Simulation summary

HSE06 on r2SCAN geometries gives a Zn atom (neighbours O at 1.97, 1.97 and 2.13 Å; nearest metal Ga at 2.84 Å; 1.9 Å from the defect) with the most spin in its sphere at an O vacancy (charge +1; the missing O was bonded to 2 In, 1 Ga and 1 Zn; nearest metals Zn at 1.9 Å, In at 2.2 Å, Ga at 2.4 Å, In at 2.6 Å and Zn at 3.1 Å) in amorphous mixed oxide of indium, gallium and zinc in the atomic proportions 2:1:2 (remark: not checked against measurements; a learned potential made the glass; it may ionize in a larger cell; the isotropic part lacks core polarization; this form is never the stable one in HSE06) an isotropic part of the ⁶⁷Zn hyperfine interaction of 408 MHz, a smallest-magnitude principal component of the zinc-67 hyperfine interaction of 400 MHz, an intermediate-magnitude principal component of the zinc-67 hyperfine interaction of 402 MHz and a ⁶⁷Zn hyperfine principal value (largest in magnitude) of 422 MHz.
r2SCAN on HSE06 geometries predicts that an iron dopant on a titanium site (Fe(Ti)) in anatase (TiO2) (charge -1, spin 5/2, about D2d symmetry, nucleus: O with 2 Ti at 1.88 to 1.95 Å and 1 Fe at 1.98 Å, 1.98 Å from the atom with the most spin, mean of 4 alike) has a ¹⁷O quadrupole coupling constant of -1.39 MHz and a N↑ − N↓ in the atom's Voronoi cell of 0.104 electrons.
RPBE//r2SCAN+rVV10 predicts that a neutral Al atom on Ga's site in (111)A-oriented GaAs with a clean 2×2 surface (1.66 nm² simulation cell) (remark: r2SCAN+rVV10 missed its lab check) has a segregation energy from the fifth atomic layer to the top atomic layer (negative if favourable) of 0.30 eV and a total-energy difference E3 − E5 for segregation from the fifth to the third atomic layer of -0.01 eV.
LAK + Landauer transport predicts that the bcc Mo(110) / CrB-type ZrAl(001) junction (bottom-to-top order, 14:5 surface-cell match, maximum strain 2.1%, 7° twist between close-packed rows of successive crystals) (remark: the same calculation in r2SCAN missed its lab check on sharp joins of pure metals; an idealized interface; a lower structure may exist) has a RA product of 2.37 fΩ m², an average probability that an electron coming from the lower Mo is reflected of 78.3 %, a R̄ for electrons incident from the upper ZrAl of 42.4 % and a conductance per area from the Landauer formula of 0.2544 ×10¹⁵ S/m².
RPBE gives tantalum nitride (TaN) [P-6m2] (WC prototype, fully relaxed shear in the (0001)[1-100] slip system) a true shear stress at a shear strain of 1.4% of 3.12 GPa, a true shear stress at a shear strain of 3.5% of 7.74 GPa, a true shear stress at a shear strain of 7% of 15.0 GPa, a true shear stress at a shear strain of 10.5% of 21.2 GPa, a true shear stress at a shear strain of 12.2% of 23.3 GPa and a true shear stress at a shear strain of 14% of 24.6 GPa.
rev-vdW-DF2//r2SCAN+rVV10 gives the reaction O-H* + O-HfCl3* → (O)2HfCl2* + HCl (later ligand exchange; following O-H* + HfCl4 → O-HfCl3* + HCl; the grafted Hf is bonded to two O and one OH of the surface; one surface proton has also moved) on hydroxylated monoclinic HfO2(001), with 7.6 bridging OH per nm² (1.06 nm² cell) (remark: not checked against measurements) a ΔEr at the best site identified, products at infinite separation of 1.42 eV.
LAK on r2SCAN geometries predicts that an In atom (neighbours O at 2.03, 2.04, 2.13, 2.34 and 2.54 Å; nearest metal Zn at 3.28 Å; 2.59 Å from the defect) at an O vacancy (charge +1; the missing O was bonded to 1 In, 1 Ga and 2 Zn; nearest metals Ga at 1.8 Å, Zn at 2.1 Å, Zn at 2.5 Å, In at 2.6 Å and Ga at 3.5 Å) in amorphous InGaZnO4 cooled from the melt at 3 K/ps (remark: a learned potential made the glass; it may ionize in a larger cell; this form is never the stable one in HSE06) has a Ns↑ − Ns↓ in the atom's PAW sphere of 0.003 electrons, a p-orbital spin population in the atom's PAW sphere of 0.000 electrons and a local d spin magnetization in the PAW sphere of 0.001 electrons.
r2SCAN with a full core hole gives an O atom (neighbours Zn at 1.94 Å (which has 4 O), Zn at 2.06 Å (4 O), Zn at 2.16 Å (5 O), Zn at 2.19 Å (5 O), In at 2.36 Å (6 O)) in amorphous In-Zn-O with In:Zn = 1:1 (quenched structure 3, no defects, broadening of 1 eV, energy axis shifted so the ZnO peak matches experiment) (remark: such values missed their lab check; a learned potential made the glass) an oxygen K-edge photoabsorption onset (defined by σ reaching 0.25 Mb) of 531.79 eV, a centre of gravity of the oxygen K-edge X-ray absorption spectrum over 528–548 eV of 538.39 eV, a photon energy of the 1st of 4 absorption maxima at the oxygen K edge of 533.8 eV, an O K-edge photoabsorption peak location (no. 2 of 4) of 539.7 eV, an energy of the 3rd of 4 peaks in the O K-edge XAS spectrum of 544.7 eV and an O K-edge XAS peak position (4th of 4 peaks) of 546.4 eV.
DFT-LDA predicts that monoclinic (P21/c) HfO2 where Y and Gd occupy 6.25% and 6.25% of the cation sites and compensating vacancies occupy 3.12% of the O sites (fully relaxed, single Hf28Y2Gd2O62 SQS) (remark: not checked against measurements) has a minimum pseudocubic lattice parameter of 5.101 angstrom, a pseudocubic lattice parameter bpc, with apc ≤ bpc ≤ cpc of 5.160 angstrom and a longest pseudocubic lattice parameter of 5.251 angstrom.
r2SCAN ΔSCF predicts that the metal atom (of those within 4 Å) whose 1s level changes most at an O vacancy (charge +2) in amorphous mixed oxide of indium, gallium and zinc in the atomic proportions 4:2:3 (remark: not checked against measurements; a learned potential made the glass; without the cell's charged background, about 0.2 eV higher per unit of positive charge; some sites include a lasting rearrangement of the glass) has a mean In 3d core-level binding-energy shift over 8 In sites (relative to the In mean in the defect-free film) of 0.54 eV, a minimum In 3d core-level shift (CLS) across 8 In sites, referenced to the mean In binding energy in the defect-free film of 0.36 eV, a highest In 3d core-level shift among 8 In sites, relative to the mean In 3d binding energy of the defect-free film of 0.69 eV, an In 3d BE shift vs. the defect-free film's In mean (average of the 3 sites with 4 O as bonded neighbors) of 0.62 eV and an In 3d BE shift vs. the defect-free film's In mean (average of the 5 sites with 5 O as bonded neighbors) of 0.49 eV.
r2SCAN meta-GGA gives Cl(i) migration in Mo [Im-3m] (at the highest-energy saddle point for 3D diffusion, Cl coordinated by 5 Mo) (remark: rough, from a coarse k-mesh) a defect relaxation volume of 19.7 Å^3.
r2SCAN meta-GGA gives a Zn atom (neighbours O at 1.87, 1.95, 1.97 and 2.12 Å; nearest metal Zn at 2.87 Å; 4.55 Å from the defect) at interstitial H (charge 0; as H on metal; nearest metals In at 1.9 Å, Ga at 2.5 Å, In at 3.0 Å, Zn at 3.2 Å and In at 3.3 Å) in amorphous mixed oxide of indium, gallium and zinc in the atomic proportions 2:1:1 (remark: a learned potential made the glass; the structure isn't a minimum in HSE06; this form is never the stable one in HSE06) a Ns↑ − Ns↓ in the atom's PAW sphere of -0.001 electrons, a p-orbital spin population in the atom's PAW sphere of 0.001 electrons and a local d spin magnetization in the PAW sphere of 0.009 electrons.
one-shot HSE06 on r2SCAN+rVV10 orbitals and geometries predicts that a free-standing (01-11) film of 6 cation layers cut from hexagonal (P-3m1) La2O3 (indexed using lattice constants 3.9 × 3.9 × 6.1 Å, uncoated, variable-cell relaxation in plane, as-cut area basis) (remark: not checked against measurements) has a specific surface energy (mean of both faces) of 0.7 J/m² and an energy relative to the bulk hexagonal (P-3m1) phase of 185.2 meV per cation.
DD-PBE0 on HSE06 geometries predicts that a pair made of a native nitrogen interstitial and the hydrogen interstitial (N(i)–H(i)) in wurtzite AlN [P63mc] (charge +1, spin 1/2, about C1 symmetry, nucleus: Al with 4 N at 1.84 to 1.88 Å, 1.86 Å from the atom with the most spin) (remark: the isotropic part lacks core polarization) has a ²⁷Al Fermi contact coupling A_iso of -22.2 MHz and a ²⁷Al anisotropic hyperfine constant b (A∥ = a + 2b) of 0.50 MHz.
r2SCAN + transition-state theory with r2SCAN vibrations predicts that the Si vacancy on Ni/Si-terminated fluorite NiSi2(331) (bulk-truncated surface, most stable termination) (remark: this method missed its lab check on pure metals' adatoms; this ideal face wouldn't be stable in equilibrium) has a lg D_defect (D in cm²/s, 300 °C, ⊥ [-110]) of -15.6.
optB88-vdW//rev-vdW-DF2 predicts that decomposition of adsorbed CH3C(C)CHC(C)CH3 to adsorbed CH3C(C)CH and adsorbed CH3CC on Ru(0001) with 3.9 preadsorbed N atoms per nm² (periodic surface cell of 1.02 square nanometres) (remark: not checked against measurements; the layer rearranges into a higher form than its reference, and a lower one may exist; the search may have missed a lower arrangement of the layer) has a ΔEr (each adsorbed species calculated separately) of 0.85 eV.
r2SCAN+rVV10 predicts that the etch step H(g) → H (on the site's neighbour Si), with the surface's Ge-Si parted (the first reaction of H• near the Si-Si back bond of (*GeF)(*Si)2SiF) on F-terminated Si0.5Ge0.5(100)-(2×1) with one F per dimer atom (at a site with one Si that starts bonded to Si at 2.35, Ge at 2.40, Ge at 2.40 and Ge at 2.40 Å, 1.22 nm² cell) (remark: one random arrangement of the alloy) has a new Si-H bond length in the product of 1.51 angstrom.
r2SCAN with HSE06 band edges + a polaron self-interaction correction predicts that an aluminum dopant on a titanium site (Al(Ti)) in tetragonal BaTiO3 (remark: the perfect host is probably unstable at 0 K; a charge may not be stable; this method missed its lab check on levels) has a zero-phonon line energy E_ZPL for capture of an electron by the defect with charge 0 of 2.74 eV, a relaxation energy for electron capture in charge state 0 of 0.93 eV, a mean phonon energy Eph for capture of an electron by the 0 charge state of 54 meV, a Huang–Rhys factor (lower bound) for electron capture in the 0 charge state of 17.3, a classical energy barrier to non-radiative electron capture by the defect in charge state 0 of 0.87 eV and a luminescence band width at 300 K for capture of an electron by the defect with charge 0 of 0.60 eV.
r2SCAN+rVV10 gives Mo on Fe(100) in pseudomorphic registry (θ = 2 ML) a work function, φ of 4.42 eV, a shortest bond from the contact layer to a substrate Fe atom of 2.55 angstrom, a Bader charge per atom in the first layer of 0.18 e, an absolute value of the Hirshfeld-projected spin moment per atom, top layer of 0.22 μB and an εd − EF (top layer) of -0.09 eV.
r2SCAN+rVV10 predicts that a 5-layer stack of MoS2 in AbA BcB CaC BcB CaC stacking (sites lettered from the bottom, anions in capitals) (remark: not checked against measurements) has a calculated energy gap of 1.1 eV.
r2SCAN-D4//ωB97X-D3(BJ) gives gaseous SiH2Et (name: ethyldihydridosilicon) (remark: this method's mean absolute error is over its lab check's limit) an adiabatic electron affinity (AEA) of 1.07 eV.
B3LYP-D4/C-PCM with no outer waters predicts that [MoO2F4]³⁻(aq) (distorted octahedral geometry, doublet spin state) has a zero-point energy (ZPE) of 30.3 kJ mol⁻¹ and a ligancy of Mo of 6.
PBEsol + spin-orbit coupling + Landauer transport predicts that the (111) symmetric tilt boundary with tilt axis [1-10] in C11b WSi2 (remark: the same calculation in r2SCAN missed its lab check on pure metals' clean boundaries; sensitive to the cell, as the crystal has few channels; may not be converged) has a RA product of 8.55 fΩ m², an average reflection probability R of 54.9 % and a conductance per area from the Landauer formula of 0.06418 ×10¹⁵ S/m².
DD-PBE0 gives fluorine incorporated in place of oxygen in an amorphous In-Ga-O network (In-to-Ga ratio of 1 to 5) (on a threefold-coordinated O site with Ga (1.82, 1.85 Å) and In (2.13 Å) neighbors in the pristine host) (remark: a learned potential made the glass; not checked against measurements; one site in one model; includes a lasting rearrangement of the glass) a (+/-) CTL below the CBM of 0.06 eV.
scalar-relativistic MP2 gives an isolated pair of neutral Be and Ca atoms (lowest electronic state found, relative to the separate atoms) (remark: not checked against measurements) an energy relative to the separated atoms at R = 0.3 Å of 855.1 eV, an energy relative to the separated atoms at R = 0.35 Å of 595.0 eV, an energy relative to the separated atoms at R = 0.4 Å of 428.0 eV, an energy relative to the separated atoms at R = 0.45 Å of 318.4 eV, an energy relative to the separated atoms at R = 0.5 Å of 244.5 eV and an energy relative to the separated atoms at R = 0.6 Å of 155.1 eV.
PBE0-D3(BJ)//ωB97X-D3(BJ) predicts that gaseous WH4 (name: tungsten tetrahydride) (remark: the singlet is spin-contaminated, so the true gap is probably about twice this) has a ΔE_elec(singlet − triplet) of 0.44 eV.
LAK on r2SCAN geometries predicts that an H atom (of a hydroxyl; nearest O at 0.982 and 1.72 Å; its O has Ga at 1.85 Å (which has 5 O), Ga at 2.04 Å (5 O)) at interstitial H (charge +1; as a hydroxyl; nearest metals Zn at 2.4 Å, Ga at 2.4 Å, Ga at 2.5 Å, Ga at 2.5 Å and Zn at 2.6 Å) in amorphous mixed oxide of indium, gallium and zinc in the atomic proportions 1:3:6 (remark: such values missed their lab check, which had only other elements; a learned potential made the glass; includes a lasting rearrangement of the glass) has a quadrupolar coupling C_Q(²H) of 0.230 MHz and an electric field gradient asymmetry parameter of 0.11.
r2SCAN meta-GGA predicts that Ge (Fd-3m) with C on 1.85% of the Ge sites (8.1×10²⁰ cm⁻³) (periodic array of neutral dopants, at the undoped r2SCAN lattice, no spin-orbit coupling, conduction band edge taken at L) (remark: not checked against measurements; the doped cell is a semimetal) has a VBM energy of the doped crystal relative to the pristine VBM, after alignment at the host cores of -0.019 eV, a valence-band-edge spectral weight after doping of 97 %, a C character of the VBM of 1.2 %, a host-core-aligned shift of the conduction band minimum (CBM) with doping of -0.230 eV, a spectral weight retained by the conduction band edge of 72 % and a C contribution to the conduction band minimum of 6.5 %.
r2SCAN+rVV10 predicts that bis(ethylcyclopentadienyl)ruthenium adsorbed on amorphous Al2O3 with 7.2 OH/nm² (1.11 nm² periodic slab model) (remark: includes a surface proton's move; one patch of a glass that a learned potential made; the slab has a lower form) has a change in the cell's dipole moment on adsorption (positive if its positive end points outward) of 0.10 e Å, a ZPVE contribution to the adsorption energy of 0.03 eV and a harmonic adsorption entropy at 250 °C and 1 bar of -189 J/(mol K).
PBEsol on r2SCAN+rVV10 geometries predicts that an unsupported 6-cation-layer ZrO2 (101) slab cleaved from the tetragonal P42/nmc phase (indexed on a 3.6 × 3.6 × 5.2 Å cell, 1×2 cell, bare, doped with 2 Y for Zr and 1 O vacancy per 91 Å² cell, dopants in the outermost cation layer) (remark: the same calculation in r2SCAN+rVV10 missed its lab check) has a segregation energy relative to the middle of the film (negative = favorable) of -0.772 eV per Y.
B2GP-PLYP-D3(BJ)//ωB97X-D3(BJ) gives the gas-phase dissociative ionization e⁻ + Mo(PhEt)(CO) → Mo(CO) + PhEt⁺ + 2 e⁻ (PhEt: ethylbenzene) (remark: not checked against measurements; the double hybrid and the other functionals disagree) a reaction threshold energy from thermochemistry at 0 K of 12.06 eV.
LAK gives hexagonal WC [P-6m2] (geometry optimized at the r²SCAN level) a Sharvin conductance per unit area through the (0001) plane of 0.190 ×10¹⁵ S/m², a Sharvin conductance per unit area through the (10-10) plane of 0.202 ×10¹⁵ S/m², a Sharvin conductance per unit area through the (11-20) plane of 0.202 ×10¹⁵ S/m² and a Sharvin conductance per unit area through the (10-11) plane of 0.210 ×10¹⁵ S/m².